Simulation summary

formula  space group  system  functional  remark  result  expt.
CoIn<sub>2</sub>GeO<sub>6</sub>  R3  -  CHGNet 0.3.0 (machine-learned potential)  -  lowest optical phonon at the zone centre (negative if imaginary) 77.43 cm⁻¹  -
magnesium indium selenide  P-42m  -  rev-vdW-DF2  -  calculated band gap 0.98 eV  -
IrCo6Pt  P-6m2  -  LDA  -  lowest optical phonon at the zone centre (negative if imaginary) 99.85 cm⁻¹  -
SnIn<sub>4</sub>Te<sub>7</sub>  P-3m1  -  LDA  -  volume 29.6 Å³/atom  -
TiCoGe  P-62m  +0.8% [0001] uniaxial strain  SevenNet-0 (machine-learned potential)  -  energy relative to the unstrained cell 0.231 meV/atom; uniaxial stress, positive in tension 0.665 GPa  -
Nd<sub>2</sub>ScNO<sub>3</sub>  I4mm  -  HSE12s  -  calculated band gap 2.59 eV  -
CaMnF<sub>6</sub>  C2/m  -  r²SCAN  doubtful  mean electron effective mass 2.86 m_e  -
PtCu<sub>5</sub>  P2/m  -  EAM (force field)  -  lowest optical phonon at the zone centre (negative if imaginary) 76.00 cm⁻¹  -
NaAlSiO<sub>4</sub>  I-4  lattice parameters set to AgAlSiO<sub>4</sub> values  SevenNet-0+D3(BJ) (machine-learned potential)  -  elastic constant C44 37.81 GPa; Poisson's ratio (Hill average) 0.245; longitudinal speed of sound in a polycrystal 6.316 km/s; transverse speed of sound in a polycrystal 3.672 km/s; elastic Debye temperature 507.7 K  unstrained NaAlSiO4 (nepheline, P63): Poisson's ratio = 0.24 (natural mineral, Vishnevya Mts)
B<sub>2</sub>Al<sub>2</sub>P<sub>3</sub>Sb  Cm  -  r²SCAN  -  hole mass (harmonic mean over directions) 0.263 m_e; shear modulus (Hill average) 72.26 GPa; Young's modulus (Hill average) 175.9 GPa; Poisson's ratio (Hill average) 0.217; Vickers hardness (empirical estimate) 10.91 GPa  -
C12H4N2Te2  P-1  -  rVV10  without LO-TO splitting  highest zone-center phonon frequency 3170 cm-1  -
Sn<sub>4</sub>SiC<sub>3</sub>  R3m  -  LAK  -  density of states within about 0.2 eV of the Fermi level 0.304 states/eV per atom  -
TiGeO<sub>4</sub>  Cmmm  lattice parameters set to SnGeO<sub>4</sub> values  r²SCAN  -  shear modulus (Hill average) 113.7 GPa; Young's modulus (Hill average) 277.9 GPa; Poisson's ratio (Hill average) 0.222; longitudinal speed of sound in a polycrystal 8.171 km/s; transverse speed of sound in a polycrystal 4.886 km/s  -
Ba<sub>3</sub>SiO  Imma  -  HSE06  -  formation energy -1.29 eV/atom  -
In<sub>2</sub>SnGeS<sub>4</sub>  P2/m  -  PBEsol  -  formation energy -0.38 eV/atom  -
RhPd  I4<sub>1</sub>/amd  under uniaxial strain of +3% in the [001] direction, other dimensions fixed  LAK  -  density of states within about 0.2 eV of the Fermi level 1.705 states/eV per atom; mean Fermi velocity 2.966 10⁵ m/s  -
Cu7Ag  Fm-3m  -  r²SCAN+rVV10  -  formation energy 0.07 eV/atom  -
BaNaBiS3  P21/m  -  r²SCAN  -  mean electron effective mass 0.33 m_e  -
C14H14NiO16  P-1  -  r²SCAN+rVV10  -  formation energy -0.80 eV/atom  -
C<sub>6</sub>H<sub>8</sub>Br<sub>2</sub>N<sub>2</sub>Ni  P2/c  lattice parameters set to C<sub>6</sub>H<sub>8</sub>Cl<sub>2</sub>N<sub>2</sub>Ni values  SOGGA  -  calculated smallest direct gap 0.633 eV  -
Cd<sub>3</sub>ZnSSe<sub>3</sub>  P3m1  +0.75% [1-100] uniaxial strain  MACE-MPA-0 (machine-learned potential)  -  energy relative to the unstrained cell 0.173 meV/atom; uniaxial stress, positive in tension 0.272 GPa  -
GaSnBi<sub>2</sub>  Fm-3m  -  SevenNet-l3i5 (machine-learned potential)  -  elastic constant C11 31.17 GPa; elastic constant C12 40.72 GPa; elastic constant C44 -2.01 GPa  -
Al<sub>4</sub>Te<sub>4</sub>BrClI<sub>2</sub>  P1  -  LAK  -  hole mass (harmonic mean over directions) 0.686 m_e  -
Ge<sub>2</sub>Sb<sub>4</sub>SeTe<sub>7</sub>  Pm  sheared by +2.25% between the [010] and [001] axes  evGW@r²SCAN  doubtful  calculated band gap 0.41 eV  -
Pb<sub>2</sub>Cr<sub>3</sub>As<sub>2</sub>O<sub>2</sub>  I-4m2  ε<sub>biax</sub> = -2% in the (001) plane  r²SCAN  doubtful: it relaxed to a cell whose proportions differ from the given one's by over 8%  net magnetic moment 0.38 μB/atom  -
ScBi<sub>2</sub>SeS<sub>3</sub>Cl  Cm  -  AM05  -  calculated smallest direct gap 1.941 eV  -
Fe<sub>2</sub>NiPb  P4/mmm  -  MS1  -  net magnetic moment 1.35 μB/atom  -
BeMn<sub>4</sub>Se<sub>3</sub>Te<sub>2</sub>  Imm2  -  PBEsol  not the ground state  net magnetic moment 1.94 μB/atom  -
AlNi<sub>2</sub>Cu<sub>5</sub>  C2/m  -  r²SCAN  -  density of states within about 0.2 eV of the Fermi level 0.378 states/eV per atom  -
Mg<sub>2</sub>Al<sub>2</sub>Se<sub>3</sub>Te<sub>2</sub>  P-3m1  -  rev-vdW-DF2  -  hole mass (harmonic mean over directions) 0.589 m_e  -
PbMgSnS3  P3m1  -  MS0  -  hole mass (harmonic mean over directions) 0.227 m_e  -
Ag<sub>2</sub>MnF<sub>6</sub>  C2/m  -  PBEsol  -  lattice constant a 5.453 Å; lattice constant b 9.185 Å; lattice constant c 4.846 Å; density 5.265 g/cm³; mean distance to the nearest neighbour 1.946 Å; β of the conventional cell 91.57 °  -